First-principles data

According to HSE06, ordered Hf<sub>2</sub>Fe<sub>2</sub>CuRhAl<sub>0.5</sub>In<sub>1.5</sub> in Fmm2 (biaxial ε<sub>∥</sub> = +1%, (001) plane) (remark: doubtful) has a net magnetic moment of 0.33 μB per atom.

According to HSE06, Co<sub>2</sub>AgPd intermetallic in P2<sub>1</sub>/m has a calculated band gap of 0.00 eV.

At the TASK level, the thallium magnesium bismuth iodide TlMgBiI<sub>6</sub> in P312 shows a calculated band gap of 3.41 eV.

According to MS1, BaPbHf2O6 in Fm-3m has a calculated smallest direct gap of 3.386 eV.

At the PBEsol level, the aluminum scandium indium nitride Al<sub>3</sub>Sc<sub>2</sub>In<sub>2</sub>N<sub>7</sub> in I4/mmm shows a volume of 10.6 Å³ per atom.

According to PBEsol, Cd<sub>6</sub>Cu intermetallic in R-3 (remark: doubtful: it relaxed to a cell whose proportions differ from the given one's by over 8%) has a bulk modulus of 61 GPa.

At the PBEsol level, ZnWS4 in P2/c (remark: without LO-TO splitting) shows a highest zone-center phonon frequency of 445 cm⁻¹.

According to PBEsol, ordered In<sub>0.8</sub>Ga<sub>0.2</sub>P<sub>0.6</sub>As<sub>0.4</sub> in Imm2 (biaxial ε<sub>∥</sub> = +1%, (001) plane) has an energy relative to the unstrained cell of 1.336 meV/atom and a mean in-plane stress, positive in tension of 0.861 GPa.

At the LDA level, CuScTe2 in I-42d shows a mean electron effective mass of 1.39 electron masses.

At the r2SCAN level, Sc<sub>2</sub>SbTe in R-3m shows an elastic constant C13 of 47.62 GPa, an elastic constant C33 of 102.7 GPa, an elastic constant C44 of 53.45 GPa, a Poisson's ratio (Hill average) of 0.251, a longitudinal speed of sound in a polycrystal of 4.673 km/s and a transverse speed of sound in a polycrystal of 2.696 km/s.

At the PET-MAD-S 1.6 (machine-learned potential) level, Y<sub>4</sub>Ag<sub>3</sub>In intermetallic in P4/mmm shows a formation energy of -0.41 eV per atom.

At the MACE-MPA-0 (machine-learned potential) level, ZrPd<sub>3</sub>Ge<sub>2</sub>Si<sub>2</sub> in Pm (remark: doubtful: it relaxed to a cell whose proportions differ from the given one's by over 8%; without LO-TO splitting) shows a highest zone-center phonon frequency of 325 cm⁻¹.

At the HSE06 level, Rh4CoSi2 in R-3m (spins parallel) shows a largest spin moment on one atom of 2.245 μB.

According to r2SCAN, CsCl-type TiRu (+2.25% [110]/[001] shear strain) has a reflectance at 589 nm of 59.53 %, a refractive index at 589 nm of 5.681, an extinction coefficient at 589 nm of 3.393, a refractive index at 193 nm of 0.844 and an extinction coefficient at 193 nm of 2.864.

According to r2SCAN, Hf3WN6 in Cmc21 (remark: doubtful) has a hole mass (harmonic mean over directions) of 1.442 m_e.

According to PBEsol, ordered CdSe<sub>0.5</sub>Te<sub>0.5</sub> in P-4m2 (+2% axial strain in the [100] direction) has a lowest optical phonon at the zone centre (negative if imaginary) of 38.05 cm⁻¹.